DFT results

Y6NiPt7 in R-3
functional: DFT (r2SCAN)
volume per atom: 20.2 A^3/atom

B7N5 in C2/m
functional: DFT (r2SCAN)
shear elastic modulus: 74 GPa
E: 177 GPa

rhombohedral InMo₃Re₃Te₆Se₂ in R3, rhombohedral
functional: r2SCAN+rVV10
shear elastic modulus: 34 GPa
E: 85 GPa

orthorhombic HfTa₂Nb₂W₁₂Os₂ in Cmmm, orthorhombic, neutral Vac_Nb center, niobium-rich environment
functional: DFT (r2SCAN)
defect formation energy: 4.00 eV

triclinic NaMgZnBeScSe₅ in P1, triclinic
functional: DFT (r2SCAN)
formation enthalpy: -1.34 eV/atom

hexagonal CsZr₅N₆ (cesium zirconium nitride) in P6₃/mmc, hexagonal
functional: r2SCAN+rVV10
area-averaged γ of the equilibrium crystal shape (ECS): 0.64 J/m²
relative area of the most exposed facet family in the Wulff construction: 80 %
elongation of the Wulff shape: 1

scheelite-type HfSiO4 in I41/a
functional: DFT (r2SCAN)
energy gain upon hole self-trapping: 0.48 eV
self-trapped hole level depth: 1.57 eV

hexagonal Hf-Cu-Be compound Hf₃CuBe₅ in P-62m, hexagonal
functional: DFT (r2SCAN)
formation enthalpy: -0.18 eV/atom